Simulation summary

Calculations on VFe2Ni [P4/mmm] (at 2.5 GPa) with GGA-PBEsol (remark: doubtful) yield a volume of 10.8 Å³ per atom.